First-principles data

With MACE-MPA-0 (machine-learned potential), we obtain for Cr4In [I4/m] a C$_{44}$ of 72.95 GPa, a Poisson's ratio (Voigt–Reuss–Hill average) of 0.270, a speed of sound (longitudinal, polycrystalline) of 5.382 km s⁻¹, a polycrystalline transverse sound velocity of 3.020 km s⁻¹ and a Debye temperature derived from elastic moduli of 418.6 K.
With PET-OMat-S (machine-learned potential), we obtain for Y2Ni3P4 [P-4m2] a C$_{44}$ of 95.66 GPa, a Poisson's ratio (Voigt–Reuss–Hill average) of 0.243, a speed of sound (longitudinal, polycrystalline) of 6.418 km s⁻¹, a polycrystalline transverse sound velocity of 3.739 km s⁻¹ and a Debye temperature derived from elastic moduli of 498.2 K.